DFT results

Compound & Space group & Theory & Remark & Energy per atom referenced to the P3121 structure [meV per atom] \\
\hline
alpha-quartz SiO2 & P3221 & rSCAN & doubtful: it includes the strain energy of another functional's geometry & -0.01 \\